Relaxed structures from a DFT study of Co substituting for Si at the Σ11 (113)[1-10] symmetric tilt grain boundary in fluorite NiSi2

They can include metastable forms and reference structures, such as a clean host or a free molecule. Learned potentials proposed many of the starting structures, and made any amorphous part.

A periodic cell (1 Co, 42 Ni and 83 Si atoms), relaxed in r2SCAN with the first 21 atoms held:
126
Lattice="5.7128 -6.3158 0 5.7128 6.3158 0 0 0 23.3645" pbc="T T T"
Si 3.197 -3.366 0
Si 7.006 -3.366 0
Si 5.135 -1.866 0
Si 8.944 -1.866 0
Ni 1.745 0.496 0
Ni 5.553 0.496 0
Ni 9.362 0.496 0
Si 5.102 2.95 0
Si 7.039 4.45 0
Si 3.672 -0.09 1.33
Si 7.48 -0.09 1.33
Si 11.289 -0.09 1.33
Ni 3.865 -2.356 1.942
Ni 7.674 -2.356 1.942
Ni 5.769 3.96 1.942
Ni 3.865 -2.356 21.422
Ni 7.674 -2.356 21.422
Ni 5.769 3.96 21.422
Si 3.672 -0.09 22.034
Si 7.48 -0.09 22.034
Si 11.289 -0.09 22.034
Si 1.862 1.626 2.089
Si 5.671 1.626 2.084
Si 9.481 1.626 2.089
Si 5.741 -2.888 3.054
Si 3.837 3.435 3.053
Si 7.646 3.437 3.053
Ni 5.692 -5.232 3.349
Ni 3.789 1.086 3.346
Ni 7.594 1.088 3.346
Si 3.802 -1.184 3.851
Si 7.612 -1.183 3.851
Si 5.708 5.132 3.858
Si 5.697 0.52 4.548
Si 1.889 0.537 4.563
Si 9.507 0.536 4.562
Ni 1.906 -1.712 5.126
Ni 5.71 -1.73 5.121
Ni 9.515 -1.711 5.126
Si 3.791 2.292 5.341
Si 7.604 2.293 5.342
Si 5.697 -4.04 5.361
Si 3.806 -2.283 6.297
Si 7.616 -2.282 6.297
Si 5.712 4.017 6.3
Ni 1.891 1.715 6.535
Ni 5.697 1.701 6.511
Ni 9.503 1.714 6.535
Si 1.885 -0.546 7.117
Si 5.708 -0.546 7.085
Si 9.531 -0.545 7.118
Si 5.7 -5.179 7.84
Si 3.797 1.169 7.779
Si 7.602 1.169 7.778
Ni 3.816 -1.08 8.308
Ni 7.602 -1.078 8.309
Ni 5.709 5.173 8.275
Si 3.793 -3.407 8.559
Si 7.616 -3.405 8.56
Si 5.705 2.807 8.56
Si 1.902 -1.559 9.565
Si 9.513 -1.558 9.566
Si 5.707 -1.537 9.607
Ni 5.705 -3.856 9.656
Ni 3.738 2.336 9.698
Ni 7.671 2.335 9.697
Si 3.806 0.081 10.362
Si 7.609 0.08 10.364
Co 5.706 3.795 10.578
Si 1.829 1.766 11.008
Si 9.582 1.766 11.007
Si 5.708 -2.95 11.702
Ni 1.943 -0.527 11.706
Ni 9.469 -0.529 11.708
Ni 5.705 -0.387 11.714
Si 3.653 3.417 11.71
Si 7.76 3.417 11.71
Si 5.703 1.989 12.172
Si 5.707 -6.146 12.93
Si 3.785 0.122 13.026
Si 7.627 0.122 13.026
Ni 5.702 -3.874 13.713
Ni 3.86 2.365 13.677
Ni 7.543 2.365 13.676
Si 1.893 -1.574 13.82
Si 5.707 -1.554 13.798
Si 9.518 -1.574 13.82
Si 3.774 -3.404 14.758
Si 7.628 -3.404 14.758
Si 5.702 2.933 14.809
Ni 3.8 -1.056 15.064
Ni 7.614 -1.056 15.065
Ni 5.707 5.255 15.06
Si 5.699 -5.116 15.551
Si 3.793 1.197 15.591
Si 7.607 1.198 15.591
Si 1.895 -0.51 16.272
Si 5.706 -0.517 16.273
Si 9.518 -0.51 16.272
Ni 1.889 1.737 16.844
Ni 9.505 1.738 16.844
Ni 5.697 1.742 16.852
Si 3.81 -2.273 17.051
Si 7.611 -2.274 17.052
Si 5.71 4.061 17.068
Si 5.697 -4.008 18.018
Si 3.791 2.306 18.029
Si 7.603 2.305 18.03
Ni 1.906 -1.702 18.239
Ni 5.71 -1.698 18.241
Ni 9.514 -1.701 18.239
Si 1.89 0.547 18.806
Si 5.698 0.546 18.815
Si 9.505 0.548 18.805
Si 3.804 -1.173 19.51
Si 7.609 -1.173 19.511
Si 5.706 5.143 19.512
Ni 5.691 -5.223 20.021
Ni 3.785 1.094 20.026
Ni 7.597 1.094 20.027
Si 5.742 -2.874 20.308
Si 3.837 3.444 20.311
Si 7.647 3.445 20.311
Si 1.862 1.628 21.279
Si 5.672 1.628 21.28
Si 9.481 1.629 21.28

A periodic cell (42 Ni and 84 Si atoms), relaxed in r2SCAN with the first 21 atoms held:
126
Lattice="5.7128 -6.3158 0 5.7128 6.3158 0 0 0 23.3645" pbc="T T T"
Si 3.197 -3.366 0
Si 7.006 -3.366 0
Si 5.135 -1.866 0
Si 8.944 -1.866 0
Ni 1.745 0.496 0
Ni 5.553 0.496 0
Ni 9.362 0.496 0
Si 5.102 2.95 0
Si 7.039 4.45 0
Si 3.672 -0.09 1.33
Si 7.48 -0.09 1.33
Si 11.289 -0.09 1.33
Ni 3.865 -2.356 1.942
Ni 7.674 -2.356 1.942
Ni 5.769 3.96 1.942
Ni 3.865 -2.356 21.422
Ni 7.674 -2.356 21.422
Ni 5.769 3.96 21.422
Si 3.672 -0.09 22.034
Si 7.48 -0.09 22.034
Si 11.289 -0.09 22.034
Si 1.865 1.625 2.083
Si 5.672 1.624 2.084
Si 9.48 1.625 2.083
Si 5.743 -2.876 3.05
Si 3.838 3.441 3.055
Si 7.646 3.44 3.055
Ni 5.693 -5.229 3.339
Ni 3.79 1.088 3.346
Ni 7.597 1.088 3.345
Si 3.803 -1.179 3.849
Si 7.615 -1.179 3.849
Si 5.709 5.133 3.855
Si 1.89 0.537 4.554
Si 5.7 0.541 4.561
Si 9.51 0.537 4.553
Ni 1.904 -1.711 5.134
Ni 5.713 -1.711 5.128
Ni 9.523 -1.711 5.134
Si 5.699 -4.024 5.328
Si 3.797 2.295 5.339
Si 7.601 2.295 5.338
Si 3.812 -2.273 6.299
Si 7.616 -2.274 6.299
Si 5.714 4.033 6.326
Ni 1.888 1.722 6.524
Ni 5.7 1.732 6.53
Ni 9.512 1.723 6.523
Si 1.904 -0.533 7.095
Si 5.708 -0.52 7.088
Si 9.513 -0.533 7.095
Si 5.703 -5.142 7.761
Si 3.806 1.185 7.776
Si 7.601 1.184 7.776
Ni 3.818 -1.074 8.323
Ni 7.602 -1.075 8.323
Ni 5.71 5.246 8.329
Si 3.822 -3.411 8.551
Si 7.588 -3.411 8.551
Si 5.706 2.884 8.635
Si 1.909 -1.59 9.561
Si 5.711 -1.58 9.589
Si 9.512 -1.589 9.561
Ni 5.705 -3.977 9.697
Ni 3.732 2.377 9.68
Ni 7.681 2.375 9.681
Si 3.838 0.118 10.348
Si 7.58 0.119 10.348
Si 5.708 -6.25 10.359
Si 1.903 1.881 11.097
Si 9.517 1.881 11.101
Si 5.718 -2.921 11.715
Ni 1.901 -0.444 11.654
Ni 5.71 -0.442 11.708
Ni 9.519 -0.445 11.655
Si 3.829 3.41 11.678
Si 7.598 3.409 11.68
Si 5.708 1.876 12.292
Si 5.709 -6.144 13.032
Si 3.771 0.12 13.018
Si 7.646 0.121 13.019
Ni 5.703 -3.901 13.711
Ni 3.857 2.384 13.682
Ni 7.553 2.385 13.684
Si 1.893 -1.559 13.787
Si 5.706 -1.573 13.811
Si 9.521 -1.561 13.786
Si 3.784 -3.406 14.761
Si 7.625 -3.407 14.759
Si 5.704 2.922 14.827
Ni 3.79 -1.047 15.043
Ni 7.621 -1.049 15.042
Ni 5.706 5.255 15.05
Si 5.703 -5.111 15.586
Si 3.79 1.201 15.595
Si 7.617 1.2 15.595
Si 1.893 -0.508 16.276
Si 5.706 -0.517 16.268
Si 9.518 -0.508 16.276
Ni 1.895 1.741 16.849
Ni 5.7 1.734 16.849
Ni 9.506 1.741 16.85
Si 3.806 -2.267 17.044
Si 7.618 -2.267 17.043
Si 5.712 4.056 17.068
Si 5.7 -4.008 18.028
Si 3.794 2.303 18.036
Si 7.605 2.303 18.036
Ni 1.904 -1.701 18.236
Ni 5.712 -1.699 18.229
Ni 9.52 -1.701 18.236
Si 1.892 0.548 18.811
Si 5.7 0.545 18.814
Si 9.508 0.548 18.812
Si 3.806 -1.175 19.51
Si 7.611 -1.175 19.51
Si 5.708 5.144 19.515
Ni 5.695 -5.222 20.024
Ni 3.791 1.092 20.028
Ni 7.598 1.092 20.028
Si 5.741 -2.869 20.307
Si 3.837 3.444 20.312
Si 7.646 3.444 20.313
Si 1.866 1.627 21.281
Si 5.674 1.628 21.282
Si 9.483 1.627 21.281

A periodic cell (1 Co, 42 Ni and 83 Si atoms, net moment 0.4 μB), relaxed in r2SCAN with the first 21 atoms held:
126
Lattice="5.7128 -6.3158 0 5.7128 6.3158 0 0 0 23.3645" pbc="T T T"
Si 3.197 -3.366 0
Si 7.006 -3.366 0
Si 5.135 -1.866 0
Si 8.944 -1.866 0
Ni 1.745 0.496 0
Ni 5.553 0.496 0
Ni 9.362 0.496 0
Si 5.102 2.95 0
Si 7.039 4.45 0
Si 3.672 -0.09 1.33
Si 7.48 -0.09 1.33
Si 11.289 -0.09 1.33
Ni 3.865 -2.356 1.942
Ni 7.674 -2.356 1.942
Ni 5.769 3.96 1.942
Ni 3.865 -2.356 21.422
Ni 7.674 -2.356 21.422
Ni 5.769 3.96 21.422
Si 3.672 -0.09 22.034
Si 7.48 -0.09 22.034
Si 11.289 -0.09 22.034
Si 1.861 1.624 2.091
Si 5.667 1.623 2.099
Si 9.49 1.622 2.1
Si 7.647 3.413 3.045
Si 5.746 -2.881 3.068
Si 3.835 3.436 3.067
Ni 7.6 1.063 3.346
Ni 5.705 -5.227 3.375
Ni 3.775 1.088 3.366
Si 3.816 -1.189 3.859
Si 7.625 -1.21 3.894
Si 5.714 5.127 3.859
Si 1.893 0.52 4.597
Si 5.699 0.526 4.566
Si 9.512 0.526 4.576
Ni 1.915 -1.755 5.105
Ni 5.714 -1.719 5.131
Ni 9.545 -1.725 5.138
Si 7.614 2.268 5.341
Si 5.733 -4.024 5.399
Si 3.787 2.284 5.386
Si 3.822 -2.299 6.32
Si 5.726 4.014 6.326
Si 7.631 -2.325 6.38
Ni 5.729 1.706 6.524
Ni 9.503 1.721 6.53
Ni 1.905 1.675 6.583
Si 1.918 -0.6 7.039
Si 5.747 -0.561 7.12
Si 9.539 -0.54 7.116
Si 5.686 -5.116 7.817
Si 3.846 1.181 7.79
Si 7.618 1.168 7.797
Ni 3.851 -1.13 8.321
Ni 7.652 -1.065 8.338
Ni 5.716 5.192 8.327
Si 3.811 -3.466 8.633
Si 5.631 2.849 8.632
Co 1.929 0.446 9.08
Si 1.942 -1.761 9.583
Si 5.779 -1.661 9.561
Si 9.529 -1.642 9.579
Ni 3.662 2.322 9.713
Ni 7.537 2.303 9.723
Ni 5.671 -4.01 9.773
Si 5.723 -6.26 10.366
Si 3.976 0.071 10.351
Si 7.717 0.063 10.352
Ni 2.028 -0.492 11.648
Si 2.387 1.872 11.629
Si 4.341 3.337 11.646
Si 4.381 -4.461 11.686
Si 6.272 -2.894 11.667
Ni 5.836 -0.476 11.692
Ni 9.616 -0.504 11.7
Si 6.256 1.879 11.662
Si 8.224 3.351 11.665
Si 0.103 0.089 12.998
Si 3.894 0.108 12.986
Si 7.713 0.103 13.015
Ni 5.646 -3.953 13.616
Ni 3.697 2.356 13.608
Ni 7.526 2.373 13.612
Si 1.919 -1.617 13.754
Si 5.724 -1.61 13.773
Si 9.529 -1.633 13.767
Si 3.755 -3.43 14.732
Si 5.643 2.887 14.725
Si 7.558 -3.419 14.752
Ni 3.8 -1.076 15.014
Ni 7.613 -1.073 15.03
Ni 5.711 5.239 15.015
Si 5.69 -5.125 15.541
Si 3.774 1.192 15.532
Si 7.589 1.198 15.534
Si 1.894 -0.53 16.244
Si 5.698 -0.525 16.243
Si 9.514 -0.527 16.243
Ni 1.873 1.723 16.826
Ni 5.675 1.727 16.809
Ni 9.49 1.725 16.814
Si 3.802 -2.28 17.023
Si 7.612 -2.28 17.034
Si 5.708 4.035 17.022
Si 5.68 -4.022 18.009
Si 3.779 2.294 18.01
Si 7.584 2.291 18.006
Ni 1.9 -1.714 18.216
Ni 5.706 -1.709 18.215
Ni 9.52 -1.71 18.215
Si 1.88 0.537 18.792
Si 5.687 0.543 18.785
Si 9.497 0.541 18.787
Si 3.799 -1.182 19.499
Si 7.609 -1.182 19.498
Si 5.706 5.133 19.499
Ni 5.682 -5.229 20.013
Ni 3.778 1.087 20.014
Ni 7.585 1.086 20.012
Si 5.738 -2.875 20.298
Si 3.835 3.44 20.297
Si 7.643 3.439 20.298
Si 1.855 1.623 21.273
Si 5.664 1.625 21.274
Si 9.472 1.624 21.274

A slab (1 Co, 42 Ni and 83 Si atoms, net moment 1.1 μB), relaxed in r2SCAN with the first 21 atoms held:
126
Lattice="5.7128 -6.3158 0 5.7128 6.3158 0 0 0 35.05" pbc="T T F"
Ni 3.911 -2.376 16.39
Ni 7.72 -2.376 16.39
Ni 5.816 3.94 16.39
Si 3.719 -0.104 16.989
Si 7.528 -0.104 16.989
Si 5.624 6.212 16.989
Si 3.239 -3.394 18.323
Si 7.047 -3.394 18.323
Si 5.179 -1.893 18.329
Si 8.988 -1.893 18.329
Ni 1.791 0.472 18.328
Ni 5.599 0.472 18.328
Ni 9.408 0.472 18.328
Si 5.143 2.922 18.323
Si 7.084 4.423 18.329
Si 3.718 -0.099 19.673
Si 7.527 -0.099 19.673
Si 5.623 6.217 19.673
Ni 3.9 -2.373 20.252
Ni 7.709 -2.373 20.252
Ni 5.804 3.943 20.252
Si 5.751 -2.816 6.495
Si 3.847 3.5 6.496
Si 7.655 3.5 6.496
Ni 1.943 -0.483 6.908
Ni 5.751 -0.483 6.908
Ni 9.56 -0.483 6.908
Si 1.937 1.874 7.083
Si 5.745 1.874 7.083
Si 9.554 1.874 7.083
Si 5.752 -6.23 7.938
Si 3.848 0.086 7.938
Si 7.656 0.085 7.938
Ni 5.747 -3.958 8.575
Ni 3.842 2.358 8.575
Ni 7.651 2.358 8.575
Si 1.94 -1.661 8.81
Si 5.749 -1.661 8.81
Si 9.557 -1.661 8.81
Si 3.843 -3.406 9.694
Si 7.651 -3.406 9.694
Si 5.747 2.91 9.694
Ni 3.846 -1.09 10.037
Ni 7.654 -1.09 10.037
Ni 5.75 5.225 10.037
Si 5.742 -5.143 10.488
Si 3.838 1.173 10.489
Si 7.647 1.173 10.488
Si 1.941 -0.552 11.231
Si 5.75 -0.552 11.232
Si 9.558 -0.552 11.232
Ni 1.931 1.724 11.745
Ni 5.74 1.723 11.745
Ni 9.549 1.724 11.745
Si 3.851 -2.286 12.03
Si 7.659 -2.286 12.03
Si 5.755 4.029 12.03
Si 5.74 -4.032 12.957
Si 3.836 2.284 12.957
Si 7.644 2.284 12.956
Ni 1.946 -1.725 13.212
Ni 5.755 -1.725 13.213
Ni 9.563 -1.725 13.213
Si 1.933 0.533 13.732
Si 5.741 0.533 13.733
Si 9.55 0.533 13.733
Si 3.847 -1.197 14.479
Si 7.656 -1.197 14.479
Si 5.751 5.118 14.478
Ni 5.735 -5.24 14.96
Ni 3.83 1.076 14.959
Ni 7.639 1.076 14.959
Si 5.787 -2.893 15.27
Si 3.883 3.423 15.27
Si 7.691 3.423 15.269
Si 1.906 1.608 16.232
Si 5.714 1.607 16.232
Si 9.522 1.607 16.232
Si 1.895 1.613 20.429
Si 5.704 1.612 20.424
Si 9.513 1.614 20.426
Si 5.776 -2.896 21.373
Si 3.873 3.415 21.37
Si 7.676 3.435 21.391
Ni 5.722 -5.231 21.701
Ni 3.82 1.077 21.694
Ni 7.629 1.095 21.705
Si 3.828 -1.195 22.173
Si 7.649 -1.185 22.157
Si 5.742 5.122 22.167
Si 1.92 0.544 22.938
Si 5.727 0.55 22.94
Si 9.541 0.537 22.936
Ni 1.919 -1.711 23.444
Ni 5.755 -1.724 23.391
Ni 9.556 -1.737 23.399
Si 5.726 -4.028 23.723
Si 3.816 2.292 23.696
Si 7.629 2.302 23.717
Si 3.852 -2.295 24.58
Si 7.641 -2.273 24.604
Si 5.738 4.07 24.674
Ni 9.537 1.737 24.903
Ni 1.925 1.752 24.905
Ni 5.704 1.789 24.912
Si 9.575 -0.593 25.344
Si 1.895 -0.533 25.447
Si 5.751 -0.512 25.362
Si 7.556 1.21 26.129
Si 5.829 -5.129 26.237
Si 3.819 1.211 26.182
Ni 3.871 -1.058 26.448
Ni 7.631 -1.057 26.508
Ni 5.73 5.221 26.653
Si 3.781 -3.283 27.031
Si 7.63 -3.338 27.038
Si 5.707 2.926 27.138
Co 9.522 0.623 27.25
Si 2.005 -1.626 27.874
Ni 5.673 -3.77 28
Si 9.477 -1.671 27.964
Si 5.721 -1.48 27.988
Ni 3.76 2.323 28.11
Ni 7.663 2.313 28.057
Si 3.76 0.035 28.549
Si 7.618 0.079 28.638

A slab (1 Co, 42 Ni and 83 Si atoms, net moment 0.7 μB), relaxed in r2SCAN with the first 21 atoms held:
126
Lattice="5.7128 -6.3158 0 5.7128 6.3158 0 0 0 35.05" pbc="T T F"
Ni 3.911 -2.376 16.39
Ni 7.72 -2.376 16.39
Ni 5.816 3.94 16.39
Si 3.719 -0.104 16.989
Si 7.528 -0.104 16.989
Si 5.624 6.212 16.989
Si 3.239 -3.394 18.323
Si 7.047 -3.394 18.323
Si 5.179 -1.893 18.329
Si 8.988 -1.893 18.329
Ni 1.791 0.472 18.328
Ni 5.599 0.472 18.328
Ni 9.408 0.472 18.328
Si 5.143 2.922 18.323
Si 7.084 4.423 18.329
Si 3.718 -0.099 19.673
Si 7.527 -0.099 19.673
Si 5.623 6.217 19.673
Ni 3.9 -2.373 20.252
Ni 7.709 -2.373 20.252
Ni 5.804 3.943 20.252
Si 5.751 -2.816 6.495
Si 3.846 3.499 6.496
Si 7.655 3.499 6.495
Ni 1.943 -0.484 6.908
Ni 5.751 -0.484 6.908
Ni 9.56 -0.484 6.908
Si 1.937 1.873 7.083
Si 5.746 1.874 7.083
Si 9.554 1.873 7.083
Si 5.752 -6.231 7.938
Si 3.848 0.085 7.938
Si 7.656 0.085 7.938
Ni 5.747 -3.959 8.575
Ni 3.843 2.357 8.575
Ni 7.651 2.357 8.575
Si 1.941 -1.662 8.81
Si 5.749 -1.661 8.81
Si 9.558 -1.662 8.81
Si 3.843 -3.407 9.694
Si 7.651 -3.407 9.694
Si 5.747 2.909 9.694
Ni 3.846 -1.091 10.037
Ni 7.655 -1.091 10.037
Ni 5.751 5.225 10.037
Si 5.743 -5.144 10.488
Si 3.839 1.172 10.489
Si 7.647 1.172 10.489
Si 1.942 -0.553 11.231
Si 5.75 -0.553 11.232
Si 9.559 -0.552 11.231
Ni 1.932 1.723 11.746
Ni 5.74 1.723 11.746
Ni 9.549 1.723 11.745
Si 3.851 -2.287 12.03
Si 7.659 -2.287 12.03
Si 5.755 4.029 12.03
Si 5.741 -4.033 12.956
Si 3.836 2.283 12.957
Si 7.645 2.283 12.956
Ni 1.946 -1.726 13.213
Ni 5.755 -1.726 13.213
Ni 9.564 -1.726 13.212
Si 1.933 0.532 13.733
Si 5.742 0.532 13.733
Si 9.55 0.532 13.732
Si 3.847 -1.198 14.478
Si 7.656 -1.198 14.479
Si 5.751 5.118 14.479
Ni 5.735 -5.24 14.959
Ni 3.831 1.075 14.96
Ni 7.64 1.076 14.959
Si 5.787 -2.893 15.27
Si 3.883 3.422 15.27
Si 7.692 3.422 15.27
Si 1.905 1.608 16.232
Si 5.715 1.607 16.232
Si 9.523 1.607 16.232
Si 1.892 1.612 20.423
Si 5.711 1.613 20.423
Si 9.514 1.613 20.424
Si 5.778 -2.887 21.379
Si 3.87 3.427 21.381
Si 7.678 3.427 21.379
Ni 5.719 -5.23 21.697
Ni 3.821 1.081 21.681
Ni 7.637 1.084 21.698
Si 3.834 -1.193 22.172
Si 7.654 -1.193 22.17
Si 5.727 5.125 22.171
Si 1.925 0.545 22.919
Si 5.729 0.545 22.92
Si 9.541 0.531 22.945
Ni 1.914 -1.716 23.416
Ni 5.759 -1.717 23.416
Ni 9.55 -1.728 23.441
Si 5.723 -4.017 23.698
Si 3.826 2.293 23.679
Si 7.639 2.301 23.699
Si 3.836 -2.291 24.583
Si 7.645 -2.249 24.671
Si 5.741 4.067 24.672
Ni 9.538 1.741 24.899
Ni 1.932 1.765 24.876
Ni 5.719 1.765 24.877
Si 9.549 -0.596 25.429
Si 1.905 -0.531 25.396
Si 5.764 -0.531 25.397
Si 5.825 -5.077 26.139
Si 3.826 1.2 26.122
Si 7.543 1.236 26.139
Ni 3.834 -1.048 26.447
Ni 7.614 -1.04 26.624
Ni 5.768 5.279 26.624
Si 7.704 -3.366 27.039
Si 3.834 -3.268 27.041
Si 5.674 2.952 27.042
Co 9.545 0.707 27.295
Ni 5.744 -3.877 28.02
Si 1.976 -1.54 27.973
Si 5.684 -1.543 27.968
Ni 7.636 2.439 28.018
Ni 3.833 2.158 28.072
Si 5.8 -6.071 28.552
Si 3.83 -0.044 28.606
Si 7.586 0.244 28.551

A slab (1 Co, 42 Ni and 83 Si atoms, net moment 0.8 μB), relaxed in r2SCAN with the first 21 atoms held:
126
Lattice="5.7128 -6.3158 0 5.7128 6.3158 0 0 0 35.05" pbc="T T F"
Ni 3.911 -2.376 16.39
Ni 7.72 -2.376 16.39
Ni 5.816 3.94 16.39
Si 3.719 -0.104 16.989
Si 7.528 -0.104 16.989
Si 5.624 6.212 16.989
Si 3.239 -3.394 18.323
Si 7.047 -3.394 18.323
Si 5.179 -1.893 18.329
Si 8.988 -1.893 18.329
Ni 1.791 0.472 18.328
Ni 5.599 0.472 18.328
Ni 9.408 0.472 18.328
Si 5.143 2.922 18.323
Si 7.084 4.423 18.329
Si 3.718 -0.099 19.673
Si 7.527 -0.099 19.673
Si 5.623 6.217 19.673
Ni 3.9 -2.373 20.252
Ni 7.709 -2.373 20.252
Ni 5.804 3.943 20.252
Si 5.751 -2.815 6.495
Si 3.847 3.502 6.495
Si 7.655 3.501 6.495
Ni 1.943 -0.482 6.908
Ni 5.752 -0.482 6.907
Ni 9.56 -0.482 6.907
Si 1.937 1.875 7.083
Si 5.746 1.875 7.082
Si 9.554 1.875 7.082
Si 5.752 -6.23 7.937
Si 3.848 0.086 7.937
Si 7.657 0.086 7.938
Ni 5.747 -3.957 8.574
Ni 3.843 2.359 8.574
Ni 7.652 2.358 8.575
Si 1.941 -1.66 8.81
Si 5.749 -1.66 8.809
Si 9.558 -1.66 8.809
Si 3.843 -3.405 9.694
Si 7.651 -3.405 9.694
Si 5.747 2.911 9.694
Ni 3.846 -1.089 10.037
Ni 7.655 -1.089 10.037
Ni 5.75 5.227 10.037
Si 5.742 -5.142 10.488
Si 3.838 1.174 10.488
Si 7.647 1.174 10.488
Si 1.942 -0.551 11.231
Si 5.75 -0.551 11.231
Si 9.559 -0.551 11.231
Ni 1.932 1.725 11.745
Ni 5.74 1.725 11.745
Ni 9.549 1.724 11.745
Si 3.85 -2.286 12.029
Si 7.659 -2.286 12.03
Si 5.755 4.03 12.03
Si 5.74 -4.032 12.956
Si 3.836 2.284 12.956
Si 7.644 2.284 12.956
Ni 1.946 -1.725 13.211
Ni 5.754 -1.725 13.212
Ni 9.563 -1.725 13.212
Si 1.933 0.533 13.732
Si 5.741 0.533 13.732
Si 9.55 0.533 13.732
Si 3.847 -1.197 14.478
Si 7.655 -1.198 14.478
Si 5.752 5.118 14.478
Ni 5.735 -5.24 14.957
Ni 3.83 1.076 14.958
Ni 7.639 1.076 14.957
Si 5.787 -2.894 15.269
Si 3.883 3.422 15.269
Si 7.691 3.422 15.268
Si 1.905 1.607 16.232
Si 5.714 1.608 16.233
Si 9.522 1.607 16.232
Si 1.895 1.617 20.427
Si 5.699 1.614 20.427
Si 9.511 1.612 20.423
Si 5.775 -2.89 21.379
Si 3.87 3.407 21.399
Si 7.68 3.417 21.371
Ni 5.722 -5.228 21.692
Ni 3.816 1.081 21.685
Ni 7.622 1.081 21.685
Si 3.836 -1.187 22.166
Si 7.634 -1.192 22.172
Si 5.742 5.126 22.165
Si 1.931 0.546 22.941
Si 9.53 0.54 22.923
Si 5.713 0.549 22.955
Ni 1.938 -1.735 23.403
Ni 5.733 -1.728 23.419
Ni 9.554 -1.717 23.395
Si 5.711 -4.026 23.7
Si 7.621 2.286 23.69
Si 3.818 2.275 23.757
Si 3.838 -2.289 24.63
Si 7.649 -2.295 24.588
Si 5.732 4.032 24.613
Ni 1.863 1.747 24.889
Ni 9.505 1.739 24.897
Ni 5.76 1.762 24.896
Si 1.997 -0.55 25.35
Si 5.676 -0.518 25.432
Si 9.554 -0.544 25.378
Si 5.676 -5.111 26.12
Si 7.598 1.19 26.172
Ni 7.651 -1.074 26.476
Ni 5.749 5.274 26.512
Ni 3.813 -1.214 26.624
Si 7.692 -3.366 26.954
Si 5.71 2.925 26.988
Si 3.825 -3.479 27.068
Co 2.011 0.577 27.32
Si 5.839 -1.613 27.929
Si 9.554 -1.51 27.943
Ni 5.801 -3.969 28.035
Si 1.808 -1.725 27.956
Si 4.182 0.375 28.096
Ni 7.608 2.313 28.107
Ni 3.816 2.516 28.072
Si 5.746 -6.215 28.615
Si 7.644 0.029 28.562

A slab (42 Ni and 84 Si atoms), relaxed in r2SCAN with the first 21 atoms held:
126
Lattice="5.7128 -6.3158 0 5.7128 6.3158 0 0 0 35.05" pbc="T T F"
Ni 3.911 -2.376 16.39
Ni 7.72 -2.376 16.39
Ni 5.816 3.94 16.39
Si 3.719 -0.104 16.989
Si 7.528 -0.104 16.989
Si 5.624 6.212 16.989
Si 3.239 -3.394 18.323
Si 7.047 -3.394 18.323
Si 5.179 -1.893 18.329
Si 8.988 -1.893 18.329
Ni 1.791 0.472 18.328
Ni 5.599 0.472 18.328
Ni 9.408 0.472 18.328
Si 5.143 2.922 18.323
Si 7.084 4.423 18.329
Si 3.718 -0.099 19.673
Si 7.527 -0.099 19.673
Si 5.623 6.217 19.673
Ni 3.9 -2.373 20.252
Ni 7.709 -2.373 20.252
Ni 5.804 3.943 20.252
Si 5.75 -2.813 6.495
Si 3.846 3.503 6.495
Si 7.654 3.503 6.495
Ni 1.942 -0.481 6.908
Ni 5.751 -0.48 6.908
Ni 9.559 -0.48 6.908
Si 1.937 1.877 7.083
Si 5.746 1.877 7.083
Si 9.554 1.877 7.083
Si 5.752 -6.228 7.938
Si 3.848 0.088 7.938
Si 7.656 0.088 7.939
Ni 5.746 -3.956 8.575
Ni 3.842 2.36 8.574
Ni 7.651 2.36 8.575
Si 1.94 -1.658 8.81
Si 5.749 -1.658 8.81
Si 9.557 -1.658 8.81
Si 3.842 -3.404 9.694
Si 7.651 -3.403 9.694
Si 5.747 2.912 9.694
Ni 3.846 -1.088 10.037
Ni 7.654 -1.088 10.037
Ni 5.75 5.228 10.037
Si 5.742 -5.141 10.488
Si 3.838 1.175 10.488
Si 7.646 1.175 10.488
Si 1.941 -0.55 11.231
Si 5.75 -0.55 11.231
Si 9.558 -0.55 11.232
Ni 1.931 1.726 11.744
Ni 5.739 1.726 11.745
Ni 9.548 1.725 11.745
Si 3.85 -2.284 12.03
Si 7.659 -2.284 12.03
Si 5.754 4.032 12.03
Si 5.74 -4.03 12.956
Si 3.836 2.285 12.956
Si 7.644 2.285 12.956
Ni 1.946 -1.724 13.212
Ni 5.754 -1.724 13.212
Ni 9.563 -1.724 13.213
Si 1.932 0.534 13.731
Si 5.74 0.534 13.732
Si 9.549 0.535 13.733
Si 3.846 -1.196 14.479
Si 7.655 -1.196 14.479
Si 5.752 5.12 14.479
Ni 5.734 -5.239 14.957
Ni 3.829 1.077 14.959
Ni 7.638 1.077 14.959
Si 5.787 -2.893 15.269
Si 3.883 3.423 15.27
Si 7.692 3.424 15.269
Si 1.904 1.607 16.232
Si 5.713 1.607 16.233
Si 9.523 1.607 16.232
Si 1.895 1.615 20.426
Si 5.693 1.615 20.424
Si 9.524 1.614 20.42
Si 5.772 -2.891 21.39
Si 3.868 3.412 21.397
Si 7.682 3.44 21.389
Ni 5.735 -5.229 21.708
Ni 3.811 1.089 21.695
Ni 7.626 1.096 21.664
Si 3.833 -1.184 22.165
Si 7.62 -1.177 22.155
Si 5.747 5.128 22.167
Si 5.725 0.546 22.931
Si 9.529 0.57 22.926
Si 1.934 0.566 22.978
Ni 1.946 -1.709 23.433
Ni 5.728 -1.73 23.42
Ni 9.53 -1.697 23.383
Si 5.73 -4.029 23.726
Si 7.63 2.3 23.67
Si 3.799 2.285 23.768
Si 7.639 -2.295 24.576
Si 5.697 4.036 24.589
Si 3.846 -2.213 24.698
Ni 5.757 1.779 24.845
Ni 9.51 1.792 24.902
Ni 1.874 1.725 24.996
Si 1.921 -0.595 25.416
Si 5.654 -0.469 25.409
Si 9.543 -0.505 25.355
Si 7.591 1.215 26.115
Si 5.662 -5.119 26.184
Ni 7.637 -1.022 26.423
Ni 5.67 5.226 26.527
Ni 3.846 -1.081 26.738
Si 5.695 2.876 26.936
Si 3.809 -3.42 27.041
Si 7.7 -3.211 26.997
Si 2.647 0.804 27.324
Si 1.808 -1.712 27.873
Si 5.871 -1.539 27.907
Si 9.503 -1.549 27.873
Ni 5.776 -3.825 28.042
Ni 7.596 2.307 28.061
Ni 3.874 2.49 28.138
Si 7.716 0.063 28.529
Si 0.513 0.229 28.514
Si 4.666 0.45 28.7
